DFT results

Crystal & Space group & Theory & Modulus of rigidity (G) [GPa] & Young's modulus [GPa] & Poisson's coefficient ν & ρ [g cm⁻³] & Incompressibility K [GPa] & Universal anisotropy index (5G_V/G$_R$ + K$_V$/K$_R$ − 6) \\
\hline
Ta2Mn3Ge & P63/mmc & r2SCAN meta-GGA & 119 & 292 & 0.23 & 11.9 & 180 & 0.08 \\
PbAl$_2$I$_2$Br$_6$ & C2/m & r²SCAN+rVV10 & 4.0 & 10.7 & 0.33 & 4.18 & 9.3 & 2.8 \\
Co$_2$Al & Cmcm & r2SCAN meta-GGA & 96.9 & 245 & 0.26 & 7.00 & 171 & 1.7 \\
CrSnO(BO3) & Pnma & r²SCAN+U & 60.8 & 151 & 0.24 & 4.86 & 92.8 & 1.8 \\